Task: estimate the r2SCAN meta-GGA result for La2Au6Ga3 (space group R-3c).
Answer: calculated bandgap energy 0.00 eV

Task: estimate the r2SCAN meta-GGA result for CaMgZn2Al (space group I-4m2).
Answer: interband part of Im ε(ω) at a photon energy of 3 eV 11 and interband part of Im ε(ω) at a photon energy of 5 eV 3.8

Q: What does r2SCAN+rVV10 give for C12H16N2O12 (space group P-1)?
A: The energy above the hull (EAH) is 190 meV atom⁻¹, the cohesive energy is 4.78 eV/atom and the crystal density is 1.75 g/cm³.

Task: estimate the r2SCAN with spin–orbit coupling result for MnCo3 (space group Pm-3m).
Answer: orbital moment of Mn for a-axis magnetisation 0.008 Bohr magnetons and orbital moment of Co for a-axis magnetisation 0.080 Bohr magnetons

Task: estimate the r2SCAN+U+rVV10 result for MgV6O5F19 (space group P1).
Answer: energy above the hull (EAH) 39 meV atom⁻¹ and crystal density 3.45 g/cm³

Task: estimate the r2SCAN+rVV10 result for Cs2KAu3As2 (space group R-3m).
Answer: occupation n_5p per Cs atom 6.0, occupied Cs 5p band centre relative to the VBM -9.02 eV, occupation n_3p per K atom 6.0, occupied K 3p band centre relative to the VBM -15.44 eV, occupation n_5d per Au atom 9.7 and occupied Au 5d band centre relative to the VBM -3.46 eV

Q: What does r2SCAN+rVV10 give for NaScPuBr6 (space group P-31c)?
A: The μ_Sc is 0.25 Bohr magnetons and the μ_Pu is 5.29 Bohr magnetons.

Q: What does r2SCAN meta-GGA give for LaYS2 (space group P4/mmm)?
A: The average partial charge on lanthanum by Bader partitioning is 1.57 e, the average partial charge on yttrium by Bader partitioning is 1.74 e and the average partial charge on sulfur by Bader partitioning is -1.65 e.

Task: estimate the r2SCAN meta-GGA result for VRhPd (space group I4mm).
Answer: density of electronic states at εF 0.72 per eV per atom

Q: What does r2SCAN meta-GGA give for Sr2ScIr4Ge3 (space group P-4m2)?
A: The plasma energy is 3.27 eV, the rms electron group velocity at EF is 4.34 ×10⁵ m/s, the electrical resistivity times electron MFP is 20.6 ×10⁻¹⁶ Ω m², the ωp,min is 2.85 eV, the ωp,max is 3.46 eV and the resistivity × MFP along the best axis is 18.0 ×10⁻¹⁶ Ω m².

Task: estimate the r2SCAN meta-GGA result for Pd3Ge (space group Pnma).
Answer: calculated bandgap energy 0.00 eV

Q: What does r2SCAN meta-GGA give for MgAgIn (space group P-6m2)?
A: The Re(ε) at 633 nm is -22 and the imaginary part of the dielectric function at 633 nm is 34.